formula & space group & system & method & remark & result \\
\hline
tetragonal Al4InRh5 & P4/mmm, No. 123 & - & DFT-PBEsol & without LO-TO splitting & highest phonon wavenumber at q = 0 (without LO–TO splitting) 403 cm^-1 \\
hexagonal AgAl2CuTi2 & P-6m2, No. 187 & - & optB88-vdW & - & average volume per atom 16 Å3/atom \\
trigonal Fr6SSeTe2 & P3, No. 143 & - & PET-MAD-S 1.6 (machine-learned potential) & - & B0 13 GPa \\
trigonal As2Mg2Sr & P-3m1, No. 164 & - & GW (G0W0 from PBEsol) & - & calculated direct gap Eg,dir 2.353 eV \\
rhombohedral Ag2AuCo & R3m, No. 160 & - & DFT-PBEsol & - & average volume per atom 15 Å3/atom \\
trigonal CdSeTeZn & P3m1, No. 156 & -3% equibiaxial strain in (0001) & PET-MAD-S 1.6 (machine-learned potential) & - & energy difference ΔE with respect to the unstrained lattice 14.28 meV atom⁻¹; average in-plane stress (tensile positive) -2.753 GPa \\
Y2In & P63/mmc & -1.2% uniaxial strain along [1-100] & PET-OMat-S (machine-learned potential) & without LO-TO splitting & highest phonon wavenumber at q = 0 (without LO–TO splitting) 163 cm^-1 \\
tetragonal MgRh2Si & P4/mmm, No. 123 & - & LDA+SOC & - & DOS within ~0.2 eV of EF 0.393 states/eV per atom; average Fermi velocity 4.432 10⁵ m/s \\